Computed values

Task: estimate the r2SCAN result for HfAu<sub>5</sub> in C2/m.
Answer: minimum interatomic distance 2.837 Å

Q: What does HSE06 give for Y<sub>2</sub>VAsO<sub>8</sub> in I-4m2 (remark: doubtful: two programs disagree under PBEsol)?
A: The minimum interatomic distance is 1.690 Å.

Task: estimate the r2SCAN result for Pd<sub>5</sub>AuAl<sub>6</sub> in P2/m.
Answer: minimum interatomic distance 2.607 Å

Q: What does r2SCAN give for Mg2HfZr3N6 in C2/m?
A: The minimum interatomic distance is 2.229 Å.

Q: What does r2SCAN give for Ge<sub>2</sub>Si<sub>2</sub>C in Cm?
A: The minimum interatomic distance is 1.898 Å.

Q: What does r2SCAN give for Pt<sub>2</sub>Pd<sub>8</sub>Sn in C2/m?
A: The minimum interatomic distance is 2.762 Å.

Q: What does r2SCAN give for Ti<sub>2</sub>Mo<sub>3</sub>Si<sub>4</sub> in P2<sub>1</sub>/c?
A: The minimum interatomic distance is 2.410 Å.

Q: What does r2SCAN give for RbAgHgSe<sub>2</sub> in C2/m?
A: The minimum interatomic distance is 2.571 Å.

Q: What does PBEsol give for InAu<sub>2</sub>SnBi in C2/m?
A: The minimum interatomic distance is 2.781 Å.

Q: What does PBEsol give for GdO2 in C2/m?
A: The minimum interatomic distance is 1.477 Å.

Task: estimate the HSE06 result for Ga<sub>3</sub>Al<sub>2</sub>NP<sub>4</sub> in Cm.
Answer: minimum interatomic distance 1.897 Å

Q: What does r2SCAN give for Ti<sub>3</sub>Cu<sub>2</sub>Al<sub>4</sub> in C2/m?
A: The minimum interatomic distance is 2.388 Å.

Q: What does HSE06 give for strontium carbonate in P2<sub>1</sub>/m?
A: The minimum interatomic distance is 1.284 Å.

Task: estimate the r2SCAN result for Fe<sub>4</sub>Pd<sub>3</sub>Ni in C2/m.
Answer: minimum interatomic distance 2.513 Å

Task: estimate the r2SCAN result for Ca<sub>3</sub>Ir<sub>2</sub>Ge<sub>4</sub> in C2/m.
Answer: minimum interatomic distance 2.432 Å

Q: What does PBEsol give for LaAg<sub>5</sub>Zn<sub>7</sub> in C2?
A: The minimum interatomic distance is 2.555 Å.

Task: estimate the r2SCAN result for Co5NiAl6 in P2/m.
Answer: minimum interatomic distance 2.438 Å

Q: What does PBEsol give for Fr<sub>2</sub>Na<sub>3</sub>I<sub>5</sub> in C2/m?
A: The minimum interatomic distance is 3.091 Å.

Q: What does r2SCAN give for Ta<sub>5</sub>Mo<sub>2</sub> in C2/m?
A: The minimum interatomic distance is 2.721 Å.

Task: estimate the HSE06 result for strontium pyroniobate in C2/m.
Answer: minimum interatomic distance 1.821 Å

Task: estimate the HSE06 result for InAl<sub>2</sub>As<sub>3</sub> in Cc.
Answer: minimum interatomic distance 2.449 Å

Task: estimate the PBEsol result for Fe<sub>5</sub>C<sub>2</sub> in C2/c.
Answer: minimum interatomic distance 1.922 Å

Task: estimate the PBEsol result for Fe<sub>2</sub>Pd<sub>5</sub> in C2/c.
Answer: minimum interatomic distance 2.603 Å

Task: estimate the HSE06 result for tribarium tungstate in C2/m.
Answer: minimum interatomic distance 1.926 Å